Calculated properties

r²SCAN gives the (111) surface of UAl2 (space group Fd-3m) (ending in 3 Al over U and, on the other side, ending in U over Al) an average surface energy of the two slab faces of 1.42 J/m² and a mean tensile surface stress averaged over in-plane directions of 1.5 N/m.

r²SCAN predicts that the (100) facet of Y<sub>4</sub>RhAl (space group #216) (top layer 2 Al, then Y and, on the other side, top layer 2 Rh, then 2 Y) has an average surface energy of the two slab faces of 1.27 J/m² and a mean tensile surface stress averaged over in-plane directions of 0.6 N/m.

r²SCAN predicts that the (100) facet of Mg<sub>4</sub>InSn<sub>5</sub> (space group #123) (top layer Mg<sub>4</sub>In, then 5 Sn and, on the other side, top layer 5 Sn, then Mg<sub>4</sub>In) has an average surface energy of the two slab faces of 0.54 J/m² and a mean tensile surface stress averaged over in-plane directions of 0.6 N/m.

r²SCAN predicts that the (10-11) facet of Sr<sub>3</sub>Ag<sub>2</sub>Al<sub>7</sub> (space group #166) (top layer Sr, then Al, Sr and Ag and, on the other side, top layer Al, then Sr and Ag) has an average surface energy of the two slab faces of 0.87 J/m² and a mean tensile surface stress averaged over in-plane directions of 0.9 N/m.

r²SCAN predicts that the (111) facet of TiRuRhGa (space group #216) (top layer a half-occupied layer of Rh, then Ga and, on the other side, top layer a half-occupied layer of Rh, then Ti) has an average surface energy of the two slab faces of 2.92 J/m² and a mean tensile surface stress averaged over in-plane directions of 2.3 N/m.

r²SCAN predicts that the (100) facet of Zn<sub>3</sub>Mo<sub>2</sub>O<sub>9</sub> (space group #11) (top layer O, then Mo and, on the other side, top layer 2 O, then O, Zn and Mo) has an average surface energy of the two slab faces of 0.53 J/m², an E<sub>SS</sub> − E<sub>V</sub> (filled surface states) of 0.19 eV and a mean tensile surface stress averaged over in-plane directions of 0.7 N/m.

r²SCAN gives the (01-12) facet of MgS (space group #160) (top layer a half-occupied layer of Mg, then S, Mg, S and Mg and, on the other side, top layer a half-occupied layer of Mg, then S, Mg and S) an average surface energy of the two slab faces of 0.76 J/m², an E<sub>SS</sub> − E<sub>V</sub> (filled surface states) of 1.06 eV and a mean tensile surface stress averaged over in-plane directions of -0.1 N/m.

r²SCAN gives the (111) facet of Co<sub>7</sub>Ni (space group #225) (top layer 4 Co, then Co<sub>3</sub>Ni and, on the other side, top layer Co<sub>3</sub>Ni, then 4 Co) an average surface energy of the two slab faces of 2.30 J/m² and a mean tensile surface stress averaged over in-plane directions of 2.6 N/m.

r²SCAN gives the (001) facet of ScCrPd<sub>6</sub> (space group #123) (top layer CrPd, then 2 Pd and, on the other side, top layer 2 Pd, then ScPd) an average surface energy of the two slab faces of 1.63 J/m² and a mean tensile surface stress averaged over in-plane directions of 1.6 N/m.

r²SCAN predicts that the (201) facet of Sc<sub>6</sub>Zr<sub>2</sub>O (space group #12) (top layer Sc, then 2 Sc and, on the other side, top layer Zr, then Sc<sub>2</sub>O) has an average surface energy of the two slab faces of 1.25 J/m² and a mean tensile surface stress averaged over in-plane directions of 0.9 N/m.

r²SCAN predicts that the (100) facet of Heusler Ni<sub>2</sub>TaAl (top layer TaAl, then 2 Ni and, on the other side, top layer 2 Ni, then TaAl) has an average surface energy of the two slab faces of 2.77 J/m² and a mean tensile surface stress averaged over in-plane directions of 3.4 N/m.

r²SCAN gives the (001) surface of BaGe2P2 (space group P42mc) (ending in Ba over 2 Ge) an average surface energy of the two slab faces of 0.71 J/m², an energy of the lowest unoccupied surface state below the CBM of 0.29 eV and a mean tensile surface stress averaged over in-plane directions of -0.2 N/m.

r²SCAN gives the (0001) surface of Ti2InC (space group P63/mmc) (ending in In over Ti and, on the other side, ending in Ti over C) an average surface energy of the two slab faces of 1.89 J/m² and a mean tensile surface stress averaged over in-plane directions of 2.0 N/m.

r²SCAN predicts that the (100) surface of MgPd2Cu (space group Fm-3m) (ending in 2 Pd over MgCu and, on the other side, ending in MgCu over 2 Pd) has an average surface energy of the two slab faces of 1.67 J/m² and a mean tensile surface stress averaged over in-plane directions of 1.4 N/m.

r²SCAN predicts that the (100) facet of L21 Co<sub>2</sub>CrGa (top layer 2 Co, then CrGa and, on the other side, top layer CrGa, then 2 Co) has an average surface energy of the two slab faces of 2.53 J/m² and a mean tensile surface stress averaged over in-plane directions of 1.7 N/m.

r²SCAN predicts that the (001) facet of SrCu<sub>2</sub>GeSi (space group #107) (top layer a half-occupied layer of Sr, then Si and, on the other side, top layer a half-occupied layer of Sr, then Ge) has an average surface energy of the two slab faces of 1.29 J/m² and a mean tensile surface stress averaged over in-plane directions of 0.6 N/m.

r2SCAN+rVV10 predicts that the (001) facet of In<sub>4</sub>GeSb<sub>2</sub>Te (space group #121) (top layer a half-occupied layer of In, then GeTe and, on the other side, top layer a half-occupied layer of In, then 2 Sb) has an average surface energy of the two slab faces of 0.68 J/m² and a mean tensile surface stress averaged over in-plane directions of 0.4 N/m.

r²SCAN gives the (001) facet of Ca<sub>2</sub>PtRhO<sub>6</sub> (space group #12) (top layer CaO, then O and, on the other side, top layer O, then Pt) an average surface energy of the two slab faces of 1.68 J/m² and a mean tensile surface stress averaged over in-plane directions of -0.6 N/m.

r²SCAN predicts that the (0001) facet of YMgTl (space group #189) (top layer Y<sub>3</sub>Tl, then Mg<sub>3</sub>Tl<sub>2</sub> and, on the other side, top layer Mg<sub>3</sub>Tl<sub>2</sub>, then Y<sub>3</sub>Tl) has an average surface energy of the two slab faces of 1.28 J/m² and a mean tensile surface stress averaged over in-plane directions of 0.4 N/m.

r²SCAN gives the (100) facet of cubic Ni<sub>4</sub>N (top layer 2 Ni, then Ni<sub>2</sub>N and, on the other side, top layer Ni<sub>2</sub>N, then 2 Ni) an average surface energy of the two slab faces of 1.70 J/m² and a mean tensile surface stress averaged over in-plane directions of 3.3 N/m.

r2SCAN+rVV10 predicts that the (001) surface of MgCdGe2As4 (space group I-4) (ending in half a plane of CdGe over 2 As) has an average surface energy of the two slab faces of 0.95 J/m², an E<sub>SS</sub> − E<sub>V</sub> (filled surface states) of 0.13 eV, an energy of the lowest unoccupied surface state below the CBM of 0.27 eV and a mean tensile surface stress averaged over in-plane directions of 0.7 N/m.

r²SCAN gives the (10-12) surface of SrHgSn (space group P63mc) (ending in Hg over Sn and 2 Sr and, on the other side, ending in Sn over Hg and 2 Sr) an average surface energy of the two slab faces of 0.61 J/m² and a mean tensile surface stress averaged over in-plane directions of 0.5 N/m.

r²SCAN gives the (100) facet of Ca<sub>3</sub>YV<sub>4</sub>O<sub>12</sub> (space group #6) (top layer 2 O, then O, CaYV<sub>2</sub>, O, 2 O, 2 O and O and, on the other side, top layer 2 O, then O) an average surface energy of the two slab faces of 1.35 J/m² and a mean tensile surface stress averaged over in-plane directions of 0.1 N/m.

r²SCAN gives the (01-11) surface of Sr3HfTi2O9 (space group P-3m1) (ending in HfTi2O6 over Sr3O3 and, on the other side, ending in Sr3O3 over HfTi2O6) an average surface energy of the two slab faces of 1.23 J/m², an E<sub>SS</sub> − E<sub>V</sub> (filled surface states) of 0.90 eV and a mean tensile surface stress averaged over in-plane directions of 1.7 N/m.

r²SCAN gives the (001) facet of LaMgSi<sub>2</sub> (space group #141) (top layer 2 Mg, then Si and, on the other side, top layer Si, then La) an average surface energy of the two slab faces of 1.11 J/m² and a mean tensile surface stress averaged over in-plane directions of 1.7 N/m.

r²SCAN gives the (001) surface of Sr2Pt4Ga3Al (space group P-4m2) (ending in Ga over 2 Pt and, on the other side, ending in Sr over Pt) an average surface energy of the two slab faces of 1.07 J/m² and a mean tensile surface stress averaged over in-plane directions of 1.1 N/m.

r²SCAN gives the (110) surface of VAu5 (space group Cmmm) (ending in Au over V and, on the other side, ending in Au over Au and Au) an average surface energy of the two slab faces of 1.17 J/m² and a mean tensile surface stress averaged over in-plane directions of 1.6 N/m.

r²SCAN gives the (100) facet of Ca<sub>2</sub>Au<sub>3</sub>GaAl<sub>4</sub> (space group #115) (top layer CaAu<sub>2</sub>Al<sub>2</sub>, then CaAuGaAl<sub>2</sub> and, on the other side, top layer CaAuGaAl<sub>2</sub>, then CaAu<sub>2</sub>Al<sub>2</sub>) an average surface energy of the two slab faces of 1.07 J/m² and a mean tensile surface stress averaged over in-plane directions of 1.0 N/m.

r²SCAN predicts that the (131) facet of Ti<sub>3</sub>Mn<sub>2</sub>RuSi<sub>3</sub> (space group #38) (top layer MnSi, then Ti and, on the other side, top layer 2 Si, then 2 Ti) has an average surface energy of the two slab faces of 2.07 J/m² and a mean tensile surface stress averaged over in-plane directions of 0.6 N/m.

r²SCAN gives the (110) facet of LaOs<sub>4</sub>B<sub>4</sub> (space group #86) (top layer La, then B and, on the other side, top layer B, then Os) an average surface energy of the two slab faces of 2.26 J/m² and a mean tensile surface stress averaged over in-plane directions of -0.4 N/m.

r²SCAN gives the (010) facet of TmNiGa<sub>4</sub> (space group #63) (top layer 2 Ga, then Ga and, on the other side, top layer Ga, then Tm) an average surface energy of the two slab faces of 1.28 J/m² and a mean tensile surface stress averaged over in-plane directions of 1.3 N/m.

r²SCAN predicts that the (111) facet of half-Heusler MgCuSn (top layer Sn, then Cu and, on the other side, top layer Mg, then Cu) has an average surface energy of the two slab faces of 0.98 J/m² and a mean tensile surface stress averaged over in-plane directions of -0.9 N/m.